AM05 gives a neutral Zn vacancy defect (VZn) in zinc metatitanate [P-1, no. 2] (30-atom supercell) a total magnetic moment per cell of 2 μ_B and a largest on-site spin moment of 0.681 μ_B.
PBEsol predicts that a neutral Cl vacancy in TlGeVCl6 [P312] (27-atom cell) has a total magnetic moment per cell of 7 μ_B and a largest on-site spin moment of 2.043 μ_B.
HSE06+D3(BJ) gives Ga10Al6PSe13S2 [P3m1] (middle pair) a calculated width of the largest electronic gap close to E_F of 0.758 eV and a calculated energy of the lowest unoccupied state relative to the highest occupied state of 0.758 eV.
vdW-DF2 gives Sc4Rh5In [P4/mmm] (remark: doubtful: it includes the strain energy of another functional's geometry) an E_form of -0.88 eV atom⁻¹.
DD-RSH-CAM predicts that Ca on the Sn site (CaSn) in α-PbO2-type tin(IV) oxide [Pbcn, no. 60] (sublattice concentration 1/8) has a calculated energy of the lowest unoccupied state relative to the highest occupied state of 3.363 eV, a total magnetic moment per cell of 2 μ_B and a largest on-site spin moment of 0.841 μ_B.
HSEsol predicts that the (1 0 0) facet of Fe2Pt3 [Fdd2, no. 43] (9.2 Å thick film) (remark: doubtful: it includes the strain energy of another functional's geometry) has a surface energy per unit area of 1.64 J/m².
MACE-MPA-0 (machine-learned potential) gives the (010) surface of Ga3NAsSb [Imm2] (5.9 Å film) a surface energy per unit area of 0.37 J/m².
r2SCAN gives CsRbAgAuSSe [P1, no. 1] a volume per atom of 37.3 Å³/atom.
PBEsol+DMFT gives Zn on the Ga site (ZnGa) in Sr2RuGa6 [P-3, no. 147] (sublattice concentration 1/18) a largest long-lived d-shell local moment in the paramagnetic state of 0.113 μ_B and a largest instantaneous d-shell moment m_inst of 1.463 μ_B.
r2SCAN gives Nb on the W site (NbW) in Hf2W2C3Si [P6_3/mmc, no. 194] (8.33% Nb doping) a lattice parameter a of 3.172 Å, a unit-cell parameter c of 23.40 Å, an average bond length at the dopant site (6 nearest neighbors) of 2.238 Å and a relative change in mean atomic volume of 0.291 %.
MS-B86bl gives In3Ga3N3PAs2 [P1, no. 1] (remark: doubtful: it includes the strain energy of another functional's geometry) a ΔH_mix relative to In6N3PAs2 (P31m) and Ga6N3PAs2 (P31m) of 56.04 meV per atom.
MS0 predicts that U4Ir4GaSn [P4/m, no. 83] has a magnetic moment of 0.19 μB per atom.
r2SCAN predicts that the (010) surface of InScN2 [Pmc21] (18.3 Å film) has an average distance from each atom to its closest neighbor of 2.097 Å, a film thickness (nucleus to nucleus) of 16.20 Å and a shortest nearest-neighbor distance of 2.035 Å.
LDA predicts that the (0 0 1) facet of lanthanum diarsenide [P2_1/c, no. 14] (15.2 Å thick film) (remark: doubtful: the gap is so narrow that the bands may be crossed or inverted) has a calculated E_g of 0.03 eV.
EAM (force field) predicts that the (1 1 0) facet of TiTaWAl [F-43m, no. 216] (6.7 Å thick film) has a surface energy per unit area of 1.59 J/m².
PBEsol predicts that B on the N site (BN) (next to 2 Hf, 2 Nb and 2 Ti) in HfTi2NbN4 [Cmmm, no. 65] (sublattice concentration 1/16) (remark: doubtful: two programs disagree under PBEsol) has an energy of substitution of 2.23 eV.
HSE06 predicts that the neutral H interstitial (H_{i}) in TaRhCu4 [F-43m, no. 216] (24-atom supercell) has a density of states within about 0.4 eV of the Fermi energy of 0.265 states/eV per atom.
BLYP gives La4CSe3 [P2/c, no. 13] a calculated E_g of 0.00 eV.
PET-MAD-S 1.6 (machine-learned potential) gives Pb2CdS3 [Imm2, no. 44] (remark: without LO-TO splitting) a top zone-centre optical mode of 274 cm-1.
HSE06 gives Y4Cu4O4Se3S [I4mm, no. 107] a volume per atom of 16.2 Å³/atom.
r2SCAN+SOC gives CaSb [P63/mmc] an E_form of -1.07 eV atom⁻¹.
PBEsol predicts that Sc2AlN3 [P2_1/m, no. 11] (remark: doubtful) has a m_e* of 0.29 m_e.
r2SCAN+D3(BJ)-ATM predicts that the (0 1 0) facet of BaCaSi [Pnma, no. 62] (7.5 Å thick film) has an electron affinity χ of 2.55 eV.
PBEsol+DMFT predicts that the (1 0 0) facet of CoPtCu2 [I-4m2, no. 119] (3.7 Å thick film) has a calculated E_g of 0.00 eV.